{"formula": "AmK2F6", "sg": "Immm", "xc": "r2SCAN meta-GGA", "K 3p electron count per atom (filled states)": 6.0, "band center ε_3p − E_VBM of occupied K states [eV]": -10.45, "Am 6d electron count per atom (filled states)": 1.1, "band center ε_6d − E_VBM of occupied Am states [eV]": -3.65, "Am 5f electron count per atom (filled states)": 5.7, "band center ε_5f − E_VBM of occupied Am states [eV]": -0.96}
{"formula": "CuAu14Si", "sg": "Amm2", "xc": "r2SCAN meta-GGA", "Cu 3d electron count per atom (filled states)": 9.8, "normalized first moment of the occupied Cu 3d projected density of states about E_F [eV]": -2.30, "Au 5d electron count per atom (filled states)": 9.7, "normalized first moment of the occupied Au 5d projected density of states about E_F [eV]": -4.48, "Si 3p electron count per atom (filled states)": 3.0, "normalized first moment of the occupied Si 3p projected density of states about E_F [eV]": -5.27}
{"formula": "Ga4BaO7", "sg": "Pmn21", "xc": "r2SCAN meta-GGA", "Ba 5p electron count per atom (filled states)": 5.9, "band center ε_5p − E_VBM of occupied Ba states [eV]": -10.40, "Ga 4s electron count per atom (filled states)": 0.5, "band center ε_4s − E_VBM of occupied Ga states [eV]": -5.16, "Ga 4p electron count per atom (filled states)": 0.8, "band center ε_4p − E_VBM of occupied Ga states [eV]": -3.05}
{"formula": "In5Th3", "sg": "Cmcm", "xc": "r2SCAN meta-GGA", "Th 6d electron count per atom (filled states)": 2.9, "normalized first moment of the occupied Th 6d projected density of states about E_F [eV]": -1.92, "Th 5f electron count per atom (filled states)": 0.4, "normalized first moment of the occupied Th 5f projected density of states about E_F [eV]": -1.18, "In 5s electron count per atom (filled states)": 1.1, "normalized first moment of the occupied In 5s projected density of states about E_F [eV]": -5.52}